Within HISS, an O vacancy near the interface of SiO2 on the ±c polar faces of 4H-SiC (1.2 Å into the amorphous SiO2 from interface 2, the C face, (000-1), of 4H-SiC against SiO2, total charge 0, reaction: among the atoms of Si-Si + H2, a step that breaks H-H and forms Si-H and Si-H) (remark: one path at one site in one model; a more direct path may be much lower; not checked against measurements) is found to have a ΔE‡ (forward) of 0.80 eV and an activation energy for the reverse reaction, Ea,r of 3.11 eV. a near-interface Ge dangling-bond defect backed by one Ge and two Si at SiO2 on relaxed Si0.5Ge0.5(001) (0.5 Å into the Si0.5Ge0.5 from interface 2, total charge 0, reaction: Ge-H + H′2 → Ge-H′ + HH′) was studied in HSE06 hybrid DFT (remark: one path at one site in one model; this method missed its lab check), where its ΔE‡ (forward) equals 2.20 eV, its activation energy for the reverse reaction, Ea,r equals 2.20 eV and its reaction energy (negative = exothermic) equals 0.00 eV. a Si dangling bond (backed by three Si) near the interface of HfSiO4 on Si(001) (0.5 Å into the Si from interface 2, the lower (001) face of Si against HfSiO4, total charge -1, reaction: Si-H + H in a bond of the channel → bare Si + H2) was studied in HISS (remark: one path at one site in one model; the bonds that change differ from those named; the same calculation in HSE06 missed its lab check), where its ΔE‡ (forward) equals 1.59 eV, its activation energy for the reverse reaction, Ea,r equals 1.15 eV and its reaction energy (negative = exothermic) equals 0.44 eV. Within HSE06 hybrid DFT, an As dangling bond on an As–As pair whose other back-bonds go to two Ga, near the Al2O3/As-terminated GaAs(001) interface (1.2 Å into the GaAs from interface 1, the upper As-terminated (001) face of GaAs against Al2O3, total charge 0, reaction: As-H → bare As + H in a nearby bond) (remark: one path at one site in one model; the bonds that change differ from those named; an end point may not be fully relaxed; the climb out of an intermediate well exceeds this barrier; more than one step, with one saddle converged; not checked against measurements) is found to have a ΔE‡ (forward) of 1.13 eV. Within HSE06 hybrid DFT, a Si dangling bond (backed by three Si, a centre of the Pb family) near the interface of SiO2 on Si(001) (0.9 Å into the Si from interface 1, total charge -1, reaction: Si-H + H in a bond of the channel → bare Si + H2) (remark: one path at one site in one model; the bonds that change differ from those named; the reactants have a lower arrangement; this method missed its lab check) is found to have a ΔE‡ (forward) of 0.39 eV and a reaction energy (negative = exothermic) of -0.15 eV. a Ge dangling bond (backed by three Ge) near the interface of Al2O3 on Ge(001) (0.7 Å into the Ge from interface 1, the upper (001) face of Ge against Al2O3, total charge 0, reaction: Ge-H → H in one of that atom's back bonds) was studied in HISS (remark: one path at one site in one model; a route with other bond changes is lower; not checked against measurements), where its ΔE‡ (forward) equals 1.28 eV and its activation energy for the reverse reaction, Ea,r equals 0.56 eV. Within r2SCAN meta-GGA, a near-interface N-Si2 dangling bond in the Si4O5N2/Si(001) system (3.7 Å into the amorphous Si4O5N2 from interface 2, total charge +1, reaction: N-H → bare N + H on a nearby anion) (remark: one path at one site in one model; a carrier stays in the bands, so the reacting atoms have another charge; not checked against measurements) is found to have a ΔE‡ (forward) of 2.96 eV. Within HSE06 hybrid DFT, the •Ge≡Ge3 defect near the GeO2/Ge(001) interface (1.5 Å into the Ge from interface 2, total charge 0, reaction: Ge-H + H′2 → Ge-H′ + HH′) (remark: one path at one site in one model; more than one step, with one saddle converged; not checked against measurements) is found to have a ΔE‡ (forward) of 1.92 eV and an activation energy for the reverse reaction, Ea,r of 1.90 eV.